Q: What does revPBE give for the (100) surface of Cu2As (P4/nmm, No. 129) (9.6 Å thick layer) (remark: doubtful: it includes the strain energy of another functional's geometry)?
A: The surface energy is 0.80 J/m².